SiF3CH3 adsorbed on Si-terminated C49-TiSi2(021) (axes a < c < b) | detailed balance with unit sticking on r2SCAN+rVV10//rev-vdW-DF2 (remark: the same calculation in rev-vdW-DF2 missed its lab check on binding energies) | log10 of the desorption rate constant in s⁻¹ (200 °C) 12.8 | log10 of the desorption rate constant in s⁻¹ (300 °C) 13.1 | log10 of the desorption rate constant in s⁻¹ (400 °C) 13.4
ZnI2 adsorbed on Mo(110) | detailed balance with unit sticking on rev-vdW-DF2 (remark: this method missed its lab check on binding energies; a bond is so stretched that an adsorbate may be little more than its pieces; some starts fell apart, so it may be short-lived) | log10 of the desorption rate constant in s⁻¹ (200 °C) -23.2 | log10 of the desorption rate constant in s⁻¹ (300 °C) -16.4 | log10 of the desorption rate constant in s⁻¹ (400 °C) -11.6
SiCl3OH surface species on tetragonal MoSi2(110) with Mo and Si in the outermost layer | detailed balance with unit sticking on rev-vdW-DF2 (remark: this method missed its lab check on binding energies) | log10 of the desorption rate constant in s⁻¹ (200 °C) -0.8 | log10 of the desorption rate constant in s⁻¹ (300 °C) 2.2 | log10 of the desorption rate constant in s⁻¹ (400 °C) 4.3
atomic I adsorbed on N/Ti-terminated TiN(100) | detailed balance with unit sticking on optB88-vdW//rev-vdW-DF2 (remark: the same calculation in rev-vdW-DF2 missed its lab check on binding energies) | log10 of the desorption rate constant in s⁻¹ (200 °C) -18.2 | log10 of the desorption rate constant in s⁻¹ (300 °C) -12.6 | log10 of the desorption rate constant in s⁻¹ (400 °C) -8.7
Co(Me-amd)2 adsorbed on Si-terminated CoSi2(111), Me-amd: N,N'-dimethylacetamidinate | detailed balance with unit sticking on optB88-vdW//rev-vdW-DF2 (remark: the same calculation in rev-vdW-DF2 missed its lab check on binding energies) | log10 of the desorption rate constant in s⁻¹ (200 °C) -19.0 | log10 of the desorption rate constant in s⁻¹ (300 °C) -11.6 | log10 of the desorption rate constant in s⁻¹ (400 °C) -6.5
acetylacetone (Hacac) adsorbed on the Ru(10-15) surface, Hacac: acetylacetone (enol) | detailed balance with unit sticking on RPBE//rev-vdW-DF2 (remark: the same calculation in rev-vdW-DF2 missed its lab check on binding energies) | log10 of the desorption rate constant in s⁻¹ (200 °C) 10.6 | log10 of the desorption rate constant in s⁻¹ (300 °C) 11.9 | log10 of the desorption rate constant in s⁻¹ (400 °C) 12.9
CH2CHCHCO adsorbed on the Rh(211) surface | detailed balance with unit sticking on rev-vdW-DF2 (remark: this method missed its lab check on binding energies) | log10 of the desorption rate constant in s⁻¹ (200 °C) -14.1 | log10 of the desorption rate constant in s⁻¹ (300 °C) -8.3 | log10 of the desorption rate constant in s⁻¹ (400 °C) -4.3
HN(CH3)2 on Si-terminated HfSi(210) (b < c < a setting) | detailed balance with unit sticking on rev-vdW-DF2 (remark: this method missed its lab check on binding energies) | log10 of the desorption rate constant in s⁻¹ (200 °C) 1.4 | log10 of the desorption rate constant in s⁻¹ (300 °C) 4.0 | log10 of the desorption rate constant in s⁻¹ (400 °C) 5.8